Calculated properties

compound	system	method	remark	energy of molecular adsorption, with negative values meaning bound [eV]
amorphous SiO2 with 4.1 OH per nm²	(cyclopentadienyl)trimethoxohafnium adsorbed on a full inhibitor layer of acetic acid (bound by AcOH + OH* → C2H3O2* + H2O; 3.4 per nm²), less one molecule per cell,, 1.45 nm² cell	ωB97M-V//r2SCAN+rVV10	not checked against measurements; one patch of a glass that a learned potential made; the slab has a lower form	-1.29
amorphous Al2O3 film surface with an areal OH density of 7.2/nm²	MoO2Cl2 adsorbed on a full inhibitor layer of acetylacetone (enol) (bound by Hacac + OH* → C5H7O2* + H2O; 3.6 per nm²), less one molecule per cell,, 1.11 nm² surface unit cell	HSE06-D3(BJ)//r2SCAN+rVV10	not checked against measurements; it binds more strongly between the inhibitors; one patch of a glass that a learned potential made; the slab has a lower form	-0.47
clean (110) facet of W	tetrakis(dimethylamido)hafnium adsorbed on a full inhibitor layer of acetic acid (bound by AcOH → C2H3O2* + ½ H2; 7.4 per nm²), less one molecule per cell,, 1.48 nm² surface unit cell	optB88-vdW//r2SCAN+rVV10	not checked against measurements	-0.70
a-Si3N4 with 4.3 NH2/nm² and 4.3 NH/nm²	MoCl5 adsorbed on a full inhibitor layer of benzotriazole (bound by benzotriazole + NH2* → C6H4N3* + NH3; 3.4 per nm²), 1.16 nm² surface unit cell	HSE06-D3(BJ)//r2SCAN+rVV10	not checked against measurements; one patch of a glass that a learned potential made; the slab has a lower form	-0.83
clean (0001) facet of Ru	RuO4 adsorbed on a full inhibitor layer of benzenethiol (bound by PhSH → C6H5* + S* + ½ H2; 1.9 per nm²), 1.57 nm² surface unit cell	r2SCAN+rVV10	not checked against measurements; the inhibitors move aside, over an unknown barrier	-2.98
(111) face of TiN with a complete fluorine adlayer in the bulk-continuation nitrogen sites	butanethiol adsorbed, 0.93 nm² surface unit cell	rev-vdW-DF2//r2SCAN+rVV10	not checked against measurements	-0.38
clean (111) facet of Cu	H2 adsorbed on a full inhibitor layer of 3-hexyne (bound by hexyne → C6H9* + ½ H2; 2.7 per nm²), 1.48 nm² surface unit cell	RPBE//r2SCAN+rVV10	r2SCAN+rVV10 missed its lab check on layers' densities and losses	0.16